{"formula": "CaPd4Bi2", "sg": "P42/mnm", "case": "(100) surface, 12.0 Å film", "xc": "TM", "remark": "doubtful: it includes the strain energy of another functional's geometry", "surface energy [J/m²]": 1.02}
{"formula": "TiWN(110) surface", "sg": "I41md, no. 109", "case": "8.9 Å thick", "xc": "PET-MAD-S 1.6 (machine-learned potential)", "surface energy [J/m²]": 3.27}
{"formula": "UV2O6(11-20) surface", "sg": "P-31m, no. 162", "case": "4.9 Å thick", "xc": "PBEsol+SOC", "surface energy [J/m²]": 0.89}
{"formula": "CsKAgSb(110) surface", "sg": "Ama2, no. 40", "case": "10.2 Å thick", "xc": "HISS", "remark": "doubtful: it includes the strain energy of another functional's geometry", "surface energy [J/m²]": 0.40}
{"formula": "V2Pd(100) surface", "sg": "P4/nmm, no. 129", "case": "7.4 Å thick", "xc": "DFT-r2SCAN", "remark": "doubtful", "surface energy [J/m²]": 2.25}
{"formula": "Ta2Au(010) surface", "sg": "Fmmm, no. 69", "case": "10.6 Å thick", "xc": "DFT-r2SCAN", "surface energy [J/m²]": 2.27}
{"formula": "KMgSbCl6(11-20) surface", "sg": "P312, no. 149", "case": "13.4 Å thick", "xc": "DFT-r2SCAN", "surface energy [J/m²]": 0.17}
{"formula": "V7Co(100) surface", "sg": "I4/mmm, no. 139", "case": "6.2 Å thick", "xc": "DFT-HSE06", "remark": "doubtful: it includes the strain energy of another functional's geometry", "surface energy [J/m²]": 2.98}
{"formula": "MgCdS2(100) surface", "sg": "Pna21, no. 33", "case": "3.5 Å thick", "xc": "HSEsol", "remark": "doubtful: it includes the strain energy of another functional's geometry", "surface energy [J/m²]": 0.40}
{"formula": "ScSnTe", "sg": "P4/nmm", "case": "(001) surface, 8.8 Å film", "xc": "r²SCAN+SOC", "surface energy [J/m²]": 0.39}
{"formula": "BaAg4Sb2(100) surface", "sg": "P42/mnm, no. 136", "case": "12.7 Å thick", "xc": "DFT-HSE06", "remark": "doubtful: it includes the strain energy of another functional's geometry", "surface energy [J/m²]": 0.55}
{"formula": "LaNiCuSi2", "sg": "I-4m2", "case": "(100) surface, 6.1 Å film", "xc": "AM05", "remark": "doubtful: it includes the strain energy of another functional's geometry", "surface energy [J/m²]": 1.77}
{"formula": "CaLa2Zn(110) surface", "sg": "P4mm, no. 99", "case": "12.9 Å thick", "xc": "DFT-r2SCAN", "surface energy [J/m²]": 0.69}
{"formula": "Sc3Zr", "sg": "P-6m2", "case": "(11-20) surface, 4.9 Å film", "xc": "DFT (LDA)", "remark": "doubtful: it includes the strain energy of another functional's geometry", "surface energy [J/m²]": 1.50}
{"formula": "Mg3ScNi4", "sg": "P4/mmm", "case": "(110) surface, 8.7 Å film", "xc": "DFT-PBEsol", "surface energy [J/m²]": 1.35}
{"formula": "In3Al2P4As(100) surface", "sg": "C2, no. 5", "case": "9.1 Å thick", "xc": "PET-OMAD-S (machine-learned potential)", "surface energy [J/m²]": 1.33}
{"formula": "HfTi2N2(010) surface", "sg": "Immm, no. 71", "case": "8.2 Å thick", "xc": "BEEF-vdW", "remark": "doubtful: it includes the strain energy of another functional's geometry", "surface energy [J/m²]": 1.82}
{"formula": "Fe3Al2Si(10-10) surface", "sg": "P63/mmc, no. 194", "case": "4.1 Å thick", "xc": "r²SCAN+rVV10", "remark": "doubtful: it includes the strain energy of another functional's geometry", "surface energy [J/m²]": 2.15}
{"formula": "LaNi2Al5(010) surface", "sg": "Immm, no. 71", "case": "14.0 Å thick", "xc": "DFT-r2SCAN", "surface energy [J/m²]": 1.66}
{"formula": "LaYS3(010) surface", "sg": "P21/m, no. 11", "case": "11.9 Å thick", "xc": "DFT-HSE06", "surface energy [J/m²]": 0.84}
{"formula": "Zr5In3(110) surface", "sg": "Fmmm, no. 69", "case": "5.1 Å thick", "xc": "DFT-PBEsol", "surface energy [J/m²]": 1.47}
{"formula": "Pb3Sn2S2Se3(11-20) surface", "sg": "R3m, no. 160", "case": "6.3 Å thick", "xc": "DFT-r2SCAN", "remark": "doubtful: the cells may differ in a second way, such as a distortion that only some of them made, so their differences needn't come from the stated change", "surface energy [J/m²]": 0.41}
{"formula": "SrPt2In2(010) surface", "sg": "C2/m, no. 12", "case": "8.8 Å thick", "xc": "WC", "remark": "doubtful: it includes the strain energy of another functional's geometry", "surface energy [J/m²]": 1.05}
{"formula": "In3Al2P2As3", "sg": "Imm2", "case": "(100) surface, 4.1 Å film", "xc": "DFT-PBEsol", "surface energy [J/m²]": 0.57}
{"formula": "BaScSi(100) surface", "sg": "P4/nmm, no. 129", "case": "7.2 Å thick", "xc": "DFT-PBEsol", "surface energy [J/m²]": 0.95}
{"formula": "BaPdGe2(11-20) surface", "sg": "R-3m, no. 166", "case": "6.4 Å thick", "xc": "DFT-PBEsol", "surface energy [J/m²]": 0.81}
{"formula": "Sc4Pd2Al(0001) surface", "sg": "R-3m, no. 166", "case": "14.7 Å thick", "xc": "DFT-HSE06", "remark": "doubtful: it includes the strain energy of another functional's geometry", "surface energy [J/m²]": 0.97}
{"formula": "PdAu3In2", "sg": "C2/m", "case": "(001) surface, 8.9 Å film", "xc": "DFT-PBEsol", "surface energy [J/m²]": 0.80}
{"formula": "VNi3(001) surface", "sg": "Pmmn, no. 59", "case": "8.7 Å thick", "xc": "MEAM (force field)", "surface energy [J/m²]": 2.01}
{"formula": "BaFeSi3", "sg": "I4mm", "case": "(100) surface, 8.5 Å film", "xc": "DFT-r2SCAN", "remark": "doubtful: it includes the strain energy of another functional's geometry", "surface energy [J/m²]": 0.48}
{"formula": "HfNi2As2(11-20) surface", "sg": "P-3m1, no. 164", "case": "3.9 Å thick", "xc": "HISS", "remark": "doubtful: it includes the strain energy of another functional's geometry", "surface energy [J/m²]": 1.18}
{"formula": "Hf4SbAs2P(11-20) surface", "sg": "P-6m2, no. 187", "case": "3.8 Å thick", "xc": "DFT-HSE06", "remark": "doubtful: it includes the strain energy of another functional's geometry", "surface energy [J/m²]": 1.02}